DFT results

Compound & System & Theory & Remark & Result \\
\hline
amorphous gallium zinc oxide with an atomic Ga:Zn ratio of 1:5 & Zn atom (bonded to 4 O; 2.57 Å from the defect) (the higher in coupling of 2 such) at interstitial H (charge +1; as a hydroxyl; nearest metals Zn at 2.3 Å, Zn at 2.3 Å, Zn at 2.5 Å, Zn at 2.6 Å and Zn at 2.6 Å) & HSE06 on r2SCAN geometries & such values missed their lab check; a learned potential made the glass & quadrupole coupling C_Q of ⁶⁷Zn 31.9 MHz \\
a-In–Ga–Zn–O with cation ratio In:Ga:Zn = 1:1:4 & Zn atom (bonded to 3 O and 1 H; to 4 O without the defect; 1.81 Å from the defect) (the higher in coupling of 2 such) at an O vacancy holding one H (charge +1; as H on metal; the missing O was bonded to 1 In and 3 Zn; nearest metals Zn at 1.8 Å, Zn at 1.8 Å, Zn at 2.0 Å, In at 2.4 Å and Ga at 3.6 Å) & HSE06 on r2SCAN geometries & such values missed their lab check; a learned potential made the glass & quadrupole coupling C_Q of ⁶⁷Zn -32.6 MHz \\
amorphous In-Ga-Zn oxide (In:Ga:Zn = 3:1:2) & Zn atom (neighbours O at 1.96, 1.98 and 2.00 Å; H at 1.64 Å; nearest metal Zn at 3.05 Å; 1.64 Å from the defect) at interstitial H (charge -1; as H on metal; nearest metals Zn at 1.6 Å, Zn at 1.8 Å, Zn at 3.0 Å, Zn at 3.6 Å and Ga at 3.7 Å) & DFT (r2SCAN) & such values missed their lab check; a learned potential made the glass; usually not the lowest form at this charge; includes a lasting rearrangement of the glass; the sign means little, as η is near 1 & quadrupole coupling C_Q of ⁶⁷Zn -18.5 MHz; field-gradient asymmetry η 0.97 \\
a-In–Ga–Zn–O with cation ratio In:Ga:Zn = 1:3:6 & Zn atom (bonded to 4 O; 3.75 Å from the defect) at an O vacancy with one H 4.2 Å away (charge -1; as H on metal; the missing O was bonded to 1 Ga and 3 Zn; the metals nearest to the vacant site are Zn at 1.4 Å, Zn at 1.4 Å, Zn at 1.6 Å, Zn at 3.4 Å and Zn at 3.4 Å) & HSE06 on r2SCAN geometries & such values missed their lab check; a learned potential made the glass; metals trap two of the electrons, and in HSE06 such forms are almost never as stable as charge +1 & quadrupole coupling C_Q of ⁶⁷Zn 21.7 MHz \\
amorphous indium zinc oxide with an atomic In:Zn ratio of 1:2 & Zn atom (bonded to 4 O at 1.90 to 2.15 Å), pristine, quenched model 4 & r2SCAN with semicore states & such values missed their lab check; a learned potential made the glass & quadrupole coupling C_Q of ⁶⁷Zn 28.4 MHz \\
amorphous In-Ga-Zn oxide (In:Ga:Zn = 3:2:1) & Zn atom (bonded to 5 O at 1.91 to 2.22 Å), defect-free, quenched sample 5 & LAK on r2SCAN geometries & such values missed their lab check; a learned potential made the glass & quadrupole coupling C_Q of ⁶⁷Zn -14.2 MHz \\
a-In–Ga–Zn–O with cation ratio In:Ga:Zn = 1:4:1 & Zn atom (neighbours O at 1.92, 1.96 and 2.05 Å; H at 1.83 Å; nearest metal Ga at 2.61 Å; 1.83 Å from the defect) at an O vacancy holding one H (charge -1; as H on metal; the missing O was bonded to 1 In, 1 Ga and 2 Zn; nearest metals Zn at 1.9 Å, Zn at 2.0 Å, Ga at 2.2 Å, In at 2.2 Å and Ga at 3.4 Å) & DFT (r2SCAN) & such values missed their lab check; a learned potential made the glass; metals trap two of the electrons, and in HSE06 such forms are almost never as stable as charge +1; includes a lasting rearrangement of the glass & quadrupole coupling C_Q of ⁶⁷Zn -14.1 MHz; field-gradient asymmetry η 0.89 \\
amorphous indium zinc oxide with an atomic In:Zn ratio of 1:1 & Zn atom (bonded to 4 O; 2.49 Å from the defect) at interstitial H (charge +1; as a hydroxyl; nearest metals Zn at 2.5 Å, Zn at 2.5 Å, Zn at 2.5 Å, In at 2.7 Å and In at 2.8 Å) & HSE06 on r2SCAN geometries & such values missed their lab check; a learned potential made the glass; includes a lasting rearrangement of the glass & quadrupole coupling C_Q of ⁶⁷Zn 13.7 MHz \\
amorphous gallium zinc oxide with an atomic Ga:Zn ratio of 1:1 & Zn atom (bonded to 4 O; 2.90 Å from the defect) (the higher in coupling of 2 such) at interstitial H (charge -1; as H on metal; nearest metals Zn at 1.6 Å, Zn at 1.8 Å, Ga at 2.8 Å, Zn at 2.9 Å and Zn at 2.9 Å) & HSE06 on r2SCAN geometries & such values missed their lab check; a learned potential made the glass; usually not the lowest form at this charge; the sign means little, as η is near 1 & quadrupole coupling C_Q of ⁶⁷Zn 30.0 MHz \\
a-In–Ga–Zn–O with cation ratio In:Ga:Zn = 2:3:1 & Zn atom (bonded to 5 O at 1.96 to 2.47 Å), pristine, quenched model 8 & LAK on r2SCAN geometries & such values missed their lab check; a learned potential made the glass & quadrupole coupling C_Q of ⁶⁷Zn -6.2 MHz \\
amorphous gallium zinc oxide with an atomic Ga:Zn ratio of 1:2 & Zn atom (with a share of the trapped electrons; neighbours O at 1.92, 2.02 and 2.26 Å; nearest metal Ga at 2.38 Å; 4.93 Å from the defect) at an O vacancy holding one H (charge -1; as H on metal; the missing O was bonded to 1 Ga and 2 Zn; nearest metals Zn at 1.3 Å, Zn at 2.0 Å, Ga at 2.7 Å, Ga at 3.2 Å and Ga at 3.4 Å) & LAK on r2SCAN geometries & such values missed their lab check; a learned potential made the glass; metals trap two of the electrons, and in HSE06 such forms are almost never as stable as charge +1 & quadrupole coupling C_Q of ⁶⁷Zn 33.7 MHz; field-gradient asymmetry η 0.85 \\
amorphous In-Ga-Zn oxide (In:Ga:Zn = 5:1:6) & Zn atom (bonded to 5 O at 1.97 to 2.20 Å), defect-free, quenched sample 5 & r2SCAN with semicore states & such values missed their lab check; a learned potential made the glass & quadrupole coupling C_Q of ⁶⁷Zn -7.3 MHz \\
amorphous In-Ga-Zn oxide (In:Ga:Zn = 10:1:1) & Zn atom (bonded to 4 O; 3.78 Å from the defect) at an O vacancy with one H 2.5 Å away (charge -1; as H on metal; the missing O was bonded to 3 In and 1 Ga; the metals nearest to the vacant site are Ga at 1.6 Å, In at 2.1 Å, In at 2.2 Å, In at 2.4 Å and In at 3.6 Å) & DFT (r2SCAN) & such values missed their lab check; a learned potential made the glass; the structure isn't a minimum in HSE06; metals trap two of the electrons, and in HSE06 such forms are almost never as stable as charge +1 & quadrupole coupling C_Q of ⁶⁷Zn 27.1 MHz; field-gradient asymmetry η 0.80 \\
amorphous In-Zn oxide (In:Zn = 1:3) & Zn atom (bonded to 4 O; 3.67 Å from the defect) at interstitial H (charge -1; as a hydroxyl; nearest metals Zn at 2.3 Å, Zn at 2.4 Å, Zn at 2.5 Å, Zn at 2.5 Å and Zn at 2.5 Å) & HSE06 on r2SCAN geometries & such values missed their lab check; a learned potential made the glass; it may ionize in a larger cell; metals trap two of the electrons, and in HSE06 such forms are almost never as stable as charge +1 & quadrupole coupling C_Q of ⁶⁷Zn 18.0 MHz \\
amorphous indium zinc oxide with an atomic In:Zn ratio of 5:1 & Zn atom (neighbours O at 2.02, 2.03, 2.05, 2.08 and 2.12 Å; nearest metal Zn at 2.92 Å; 3.69 Å from the defect) at interstitial H (charge +1; as a hydroxyl; nearest metals In at 2.7 Å, Zn at 2.7 Å, In at 2.8 Å, In at 2.9 Å and In at 3.2 Å) & LAK on r2SCAN geometries & such values missed their lab check; a learned potential made the glass; includes a lasting rearrangement of the glass & quadrupole coupling C_Q of ⁶⁷Zn 20.2 MHz; field-gradient asymmetry η 0.27 \\
amorphous indium zinc oxide with an atomic In:Zn ratio of 2:1 & Zn atom (bonded to 4 O; 3.96 Å from the defect) at an O vacancy holding one H (charge -1; as H on metal; the missing O was bonded to 2 In and 1 Zn; nearest metals In at 1.4 Å, In at 2.0 Å, Zn at 3.1 Å, Zn at 3.2 Å and In at 3.7 Å) & DFT (r2SCAN) & such values missed their lab check; a learned potential made the glass; metals trap two of the electrons, and in HSE06 such forms are almost never as stable as charge +1; includes a lasting rearrangement of the glass & quadrupole coupling C_Q of ⁶⁷Zn 32.6 MHz; field-gradient asymmetry η 0.36 \\
amorphous In-Ga-Zn oxide (In:Ga:Zn = 2:1:3) & Zn atom (bonded to 4 O and 1 H; to 4 O without the defect; 1.97 Å from the defect) at an O vacancy with one H 2.2 Å away (charge -1; as H on metal; the missing O was bonded to 1 Ga and 2 Zn; the metals nearest to the vacant site are In at 1.6 Å, In at 1.8 Å, Ga at 2.5 Å, Zn at 2.6 Å and Zn at 3.2 Å) & HSE06 on r2SCAN geometries & such values missed their lab check; a learned potential made the glass; the structure isn't a minimum in HSE06; metals trap two of the electrons, and in HSE06 such forms are almost never as stable as charge +1; includes a lasting rearrangement of the glass & quadrupole coupling C_Q of ⁶⁷Zn 14.2 MHz \\
a-In–Ga–Zn–O with cation ratio In:Ga:Zn = 2:1:2 & Zn atom (with a share of the trapped electrons; neighbours O at 1.91 and 1.97 Å; nearest metal Ga at 2.49 Å; 1.5 Å from the defect) at an O vacancy (charge 0; the missing O was bonded to 2 In, 1 Ga and 1 Zn; nearest metals Zn at 1.5 Å, Ga at 1.6 Å, In at 2.7 Å, In at 2.7 Å and Zn at 3.2 Å) & DFT (r2SCAN) & such values missed their lab check; a learned potential made the glass & quadrupole coupling C_Q of ⁶⁷Zn 43.5 MHz; field-gradient asymmetry η 0.51 \\
amorphous indium zinc oxide with an atomic In:Zn ratio of 1:5 & Zn atom (bonded to 4 O at 1.98 to 2.19 Å), pristine, quenched model 3 & r2SCAN with semicore states & such values missed their lab check; a learned potential made the glass & quadrupole coupling C_Q of ⁶⁷Zn -18.8 MHz \\
amorphous gallium zinc oxide with an atomic Ga:Zn ratio of 2:1 & Zn atom (with a share of the trapped electrons; neighbours O at 1.98, 2.08 and 2.16 Å; H at 2.02 Å; nearest metal Ga at 2.60 Å; 1.64 Å from the defect) at an O vacancy with one H 2.0 Å away (charge -1; as H on metal; the missing O was bonded to 2 Ga and 2 Zn; the metals nearest to the vacant site are Ga at 1.5 Å, Zn at 1.6 Å, Ga at 2.0 Å, Zn at 2.7 Å and Zn at 2.8 Å) & DFT (r2SCAN) & such values missed their lab check; a learned potential made the glass; metals trap two of the electrons & quadrupole coupling C_Q of ⁶⁷Zn -18.5 MHz; field-gradient asymmetry η 0.45 \\
a-In–Ga–Zn–O with cation ratio In:Ga:Zn = 1:2:1 & Zn atom (bonded to 4 O; to 5 O without the defect; 2.64 Å from the defect) at an O vacancy (charge +2; the missing O was bonded to 2 In, 1 Ga and 1 Zn; nearest metals Ga at 2.1 Å, In at 2.3 Å, Zn at 2.6 Å, In at 3.1 Å and Zn at 3.3 Å) & DFT (r2SCAN) & such values missed their lab check; a learned potential made the glass; the sign means little, as η is near 1 & quadrupole coupling C_Q of ⁶⁷Zn 25.9 MHz; field-gradient asymmetry η 1 \\
a-In–Ga–Zn–O with cation ratio In:Ga:Zn = 1:1:2 & Zn atom (bonded to 4 O; 3.49 Å from the defect) at an O vacancy holding one H (charge +1; as H on metal; the missing O was bonded to 2 In and 2 Zn; nearest metals Zn at 1.7 Å, In at 2.2 Å, In at 2.5 Å, Zn at 2.7 Å and Ga at 3.2 Å) & HSE06 on r2SCAN geometries & such values missed their lab check; a learned potential made the glass & quadrupole coupling C_Q of ⁶⁷Zn -18.4 MHz \\
a-In–Ga–Zn–O with cation ratio In:Ga:Zn = 2:1:1 & Zn atom (bonded to 3 O and 1 H; to 3 O without the defect; 1.73 Å from the defect) at an O vacancy with one H 2.3 Å away (charge -1; as H on metal; the missing O was bonded to 1 In, 1 Ga and 1 Zn; the metals nearest to the vacant site are Ga at 1.6 Å, In at 1.8 Å, Zn at 2.6 Å, Zn at 2.9 Å and Ga at 3.4 Å) & DFT (r2SCAN) & such values missed their lab check; a learned potential made the glass; metals trap two of the electrons, and in HSE06 such forms are almost never as stable as charge +1 & quadrupole coupling C_Q of ⁶⁷Zn -21.0 MHz; field-gradient asymmetry η 0.58 \\
a-In–Ga–Zn–O with cation ratio In:Ga:Zn = 5:1:3 & Zn atom (bonded to 4 O; 2.16 Å from the defect) at an O vacancy (charge +2; the missing O was bonded to 1 In and 3 Zn; nearest metals Zn at 2.2 Å, In at 2.2 Å, Zn at 2.3 Å, Zn at 2.3 Å and In at 2.8 Å) & DFT (r2SCAN) & such values missed their lab check; a learned potential made the glass & quadrupole coupling C_Q of ⁶⁷Zn 38.1 MHz; field-gradient asymmetry η 0.55 \\